{"compound": "orthorhombic ordered W0.2Mo0.8C", "space_group": "Amm2", "method": "MACE-MPA-0 (machine-learned potential)", "remark": "without LO-TO splitting", "highest zone-center phonon [cm⁻¹]": 585}